Calculated properties

* amorphous InGaZnO4 (cooled at 3 K/ps), Zn atom (bonded to 4 O; 3.32 Å from the defect) at interstitial H (charge -1; as H on metal; nearest metals Zn at 1.6 Å, Zn at 1.7 Å, Ga at 2.7 Å, In at 2.9 Å and In at 3.3 Å): HSE06 on r2SCAN geometries (remark: such values missed their lab check; a learned potential made the glass; usually not the lowest form at this charge) ⁶⁷Zn NQCC (C_Q) -32.4 MHz
* amorphous multicomponent oxide with In, Ga and Zn cations in a mole ratio of 1:4:1, Zn atom (bonded to 4 O at 1.91 to 2.03 Å), quenched structure 1, no defects: r2SCAN with semicore states (remark: such values missed their lab check; a learned potential made the glass) ⁶⁷Zn NQCC (C_Q) 27.5 MHz